Formula, Space group, Case, Functional, Remark, Result
Ca2Rh4NiB4, No. 69, "Co-on-Rh substitution (site 1 of 2), 1 in 12", r2SCAN, -, substitution energy 1.08 eV
(110)-oriented ScAuZnAl surface, No. 216, 11.4 Å film, r²SCAN+D3(BJ)-ATM+SOC, -, work function 4.20 eV
Mg2TeCl2, R-3m, "Sb substituting for Te, 14.3% Sb", r²SCAN+rVV10, "doubtful: the moment doesn't fit the electron count, so bands are partly filled on this k-mesh", computed widest gap near the Fermi level 1.272 eV; computed gap between filled and empty levels 0.000 eV
ordered Cs0.75Rb0.25F2, No. 71, -, HSE06, -, formation energy -1.52 eV per atom
Sc3Au3Zn2Sn, No. 38, -, HSE06, -, volume 19.0 Å³ per atom
Ti3RePd10Cu2, No. 47, -, PBEsol, -, mean distance from Re to its 12 nearest neighbours 2.726 Å
CsGaSe2, No. 15, "neutral Cs-site vacancy, 32-atom cell", r2SCAN, doubtful, net spin moment of the cell 0.000 μB; largest spin moment on one atom 0.000 μB
Ag3CuAl3, I4mm, "Li substituting for Ag (next to 4 Ag, 5 Al and 4 Cu), 1 in 15", r²SCAN+rVV10, -, substitution energy -0.48 eV
Sc2HfCu, -, "(110) film, about 9 Å thick (on the ordered crystal's own axes)", r2SCAN, -, density of states within about 0.2 eV of the Fermi level 1.131 states/eV per atom
La5NS4, No. 12, "Zr-on-La substitution (site 2 of 3), 1 in 15", PBEsol, -, lattice constant a 6.812 Å; lattice constant b 3.937 Å; lattice constant c 16.96 Å; mean distance from the doped site to its 6 nearest neighbours 2.512 Å; change in volume per atom -2.141 %
Mg5Pd4In4, I4/m, "(101) surface, 9.9 Å film", HISS, doubtful: it includes the strain energy of another functional's geometry, surface energy 0.98 J/m²
(100)-oriented Fr4RbBr5 surface, No. 71, 10.2 Å film, PBEsol, -, electron affinity 1.75 eV
(11-20)-oriented Cs4ZnAs2 surface, No. 166, 12.3 Å film, optB88-vdW, -, electron affinity 1.31 eV
PtCu2Al, No. 119, "neutral Pt-site vacancy, 32-atom cell, from the pure elements", r²SCAN+SOC, -, formation energy 2.42 eV
CaPdPtGe2, P4/nmm, -, PBEsol, without LO-TO splitting, highest zone-center phonon frequency 230 cm⁻¹
PtAg5, No. 6, -, PBEsol, -, volume 16.3 Å³ per atom
Cd3HgS4, P1, "Bi substituting for S (site 8 of 8), 1 in 16", r2SCAN, doubtful, net spin moment of the cell 0.333 μB; largest spin moment on one atom 0.083 μB
ordered PbSe0.5Te0.5, No. 59, "I-on-Te substitution, 1 in 8", LDA, doubtful: it includes the strain energy of another functional's geometry, substitution energy -0.36 eV
MoCr2, P63/mmc, "(10-10) surface, 8.2 Å film", r2SCAN, -, density of states within about 0.2 eV of the Fermi level 1.146 states/eV per atom
Zr4RhGa, No. 97, "neutral O interstitial, 24-atom cell", rev-vdW-DF2, -, density of states within about 0.4 eV of the Fermi level 1.050 states/eV per atom
(001)-oriented BaCuGa2 surface, No. 63, 3.5 Å film, r2SCAN, -, work function 3.69 eV
La4Y3AlO12, P-1, -, r2SCAN, doubtful, mean electron effective mass 2.68 electron masses
HfSnSSe3, No. 6, "two-dimensional crystal, 3 layers", HSE06+D3(BJ), -, computed smallest direct gap 1.329 eV
rock-salt scandium monoselenide, No. 225, "Nb-on-Sc substitution, 1 in 16", BEEF-vdW, doubtful, substitution energy 2.37 eV
dicalcium manganate (Ca2MnO4), No. 55, "(010) surface plane, 13.9 Å film", PBEsol, -, largest spin moment on one atom 2.566 μB
Ti5AuIn4, No. 123, -, PET-MAD-S 1.6 (machine-learned potential), -, elastic constant C44 62.82 GPa; Poisson's ratio (Hill average) 0.288; longitudinal speed of sound in a polycrystal 4.478 km/s; transverse speed of sound in a polycrystal 2.443 km/s; elastic Debye temperature 306.4 K
(110)-oriented SnPtO4 surface, No. 109, 6.9 Å film, LDA, doubtful: it includes the strain energy of another functional's geometry, surface energy 1.91 J/m²
Mg2CdZnTe4, R3m, "(11-20) surface, 6.7 Å film", r2SCAN, -, surface energy 0.34 J/m²
Sc6Te3SeS2, C2/m, "(010) surface, 5.8 Å film", HSE12s, doubtful: it includes the strain energy of another functional's geometry, surface energy 0.92 J/m²
(100)-oriented BaBF5 surface, No. 31, 9.9 Å film, r2SCAN, -, electron affinity 0.78 eV
ordered Ba0.5Ca0.5CuSi, No. 164, -, SevenNet-l3i5 (machine-learned potential), -, volume 22.6 Å³ per atom
BaCuBi, P-6m2, "Cd substituting for Cu, 1 in 8", r²SCAN+SOC, -, substitution energy 0.05 eV